First-principles data

crystal  case  method  remark  result
wz-CoO(0001) with 5.7 bridging OH nm⁻², as a model of the native oxide on cobalt  (cyclopentadienyl)trimethoxohafnium adsorbed, A = 1.40 nm², P = 10 Pa  transition-state theory on r2SCAN+rVV10  not checked against measurements; includes a rearrangement of the surface  log10 of the equilibrium fractional coverage by the intact molecule, ignoring reactions (250 °C) 0.0
gas-phase reaction AlFI2 → AlI2 + F  -  CCSD(T)//PBE0-D3(BJ)  not checked against measurements  reaction enthalpy at 298 K 629.0 kJ/mol